DFT results

TiPtGa [P63/mmc], (10-13) surface / DFT-r2SCAN / specific surface energy: 1.6 J m-2